First-principles data

Q: What does r²SCAN+rVV10 give for a ferroelectric o-phase (Pca21) Hf$_{0.5}$Zr$_{0.5}$O$_{2}$ (001) layer between two grounded W (110) contacts (8 cation planes thick, ordered alloy, bcc W strained to fit the film, abrupt single-domain model, polarization counted from cubic fluorite, with Nb in place of the metal of the electrode's first plane at its top interface, polarized away from the top interface, planes counted from the interface that the polarization points away from) (remark: not checked against measurements)?
A: The plane-resolved DOS at E = E$_{F}$ in cation plane no. 7 is 0.0080 per eV per cation and the plane-resolved DOS at E = E$_{F}$ in cation plane no. 8 is 0.21 per eV per cation.